Formula, Symmetry, Case, Functional, Remark, Result
ordered In0.625Ga0.25Al0.125N, "P3m1, No. 156", "carbon substituting for nitrogen (CN) (site 2 of 8), substituted fraction x = 1/24", r²SCAN, doubtful, net spin moment of the cell 0.120 μB; largest spin moment on one atom 0.052 μB
AuCu2, "I4/mmm, No. 139", -, GGA-PBEsol, -, energy of formation -0.02 eV per atom
Zn2Al7, "P-31m, No. 162", "(10-10) facet, thickness t = 16.9 Å", HSE, doubtful, density of states within about 0.2 eV of the Fermi level 0.335 states/eV per atom
barium titanium selenide, "P3m1, No. 156", "(11-20) facet, thickness t = 4.5 Å", GGA-PBEsol, -, electron affinity 3.42 eV
ordered GeS1.5Te0.5, -, 2D sheet, r2SCAN+rVV10, doubtful: it includes the strain energy of another functional's geometry, energy of formation -0.14 eV per atom
LaZr2Ga2, I4/mmm, "(100) surface, 6.4 Å film", r²SCAN, -, mean distance to the nearest neighbour 2.788 Å; distance between the film's outermost nuclei 4.258 Å; shortest distance between two atoms 2.524 Å
Ta6CrRu, I4/mmm, "(100) surface, 6.7 Å film", r²SCAN, -, computed band gap 0.00 eV
Sr4HgPb2, R-3m, "(0001) surface, 9.2 Å film", HSE12, -, computed smallest direct gap 0.838 eV
Hf2PtS2Se4, "Cm, No. 8", -, r2SCAN+D3(BJ), -, density 7.412 g/cm³; mean distance to the nearest neighbour 2.512 Å; lattice constant a 13.80 Å; lattice constant b 3.679 Å; lattice constant c 8.612 Å; β of the conventional cell 107.3 °
Ni6AuAg3In2, "P3m1, No. 156", "neutral gold self-interstitial (Au_i), 36-atom cell, μ_i = μ_i(pure element)", DFT-LDA, doubtful: it includes the strain energy of another functional's geometry, defect formation energy -1.19 eV
Fe5Co2Pd2Ni, "P4/mmm, No. 123", "manganese substituting for iron (MnFe) (next to 4 Co, 4 Fe and 4 Pd), Mn doping level: 10%", r²SCAN, -, density of states within about 0.4 eV of the Fermi level 0.584 states/eV per atom; spin polarisation near the Fermi level -57.47 %; net spin moment of the cell 41.19 μB; largest spin moment on one atom 3.765 μB
Y5PdAl4, "P4/mmm, No. 123", "neutral carbon interstitial (C_i), 40-atom cell, μ_i = μ_i(pure element)", r²SCAN, -, defect formation energy -0.65 eV
D022 MoNi3, -, -, GGA-PBEsol, -, bulk modulus 260 GPa
Hg2Zn2OF6, Fd-3m, "neutral Hg-on-Zn antisite, 44-atom cell", r²SCAN, -, mean outward shift of the defect site's first shell of neighbours 0.225 Å; largest shift of a host atom 0.323 Å
Ta5W, "Cmmm, No. 65", "neutral tantalum-on-tungsten antisite (TaW), 24 atoms per supercell", HSE, -, density of states within about 0.4 eV of the Fermi level 0.927 states/eV per atom
Sn2SeTe, Pmc21, -, r²SCAN, -, shear modulus (Hill average) 13.62 GPa; Young's modulus (Hill average) 33.55 GPa; Poisson's ratio (Hill average) 0.232; longitudinal speed of sound in a polycrystal 2.574 km/s; transverse speed of sound in a polycrystal 1.521 km/s; elastic Debye temperature 159.2 K